Simulation summary

amorphous InGaZnO4, Zn atom (neighbours O at 1.90, 1.97 and 2.03 Å; H at 1.78 Å; nearest metal Zn at 3.01 Å; 1.78 Å from the defect) at an O vacancy holding two H (charge +2; as one H on metal and a hydroxyl; the missing O was bonded to 3 In and 1 Zn; nearest metals In at 1.8 Å, Zn at 2.0 Å, In at 2.4 Å, In at 2.6 Å and Ga at 3.5 Å) by LAK ΔSCF on r²SCAN geometries (remark: not checked against measurements; a learned potential made the glass; includes a lasting rearrangement of the glass; without the cell's charged background, about 0.2 eV higher per unit of positive charge) => core-electron binding energy shift ΔCEBE of Zn 2p from the Zn mean in the defect-free film 1.32 eV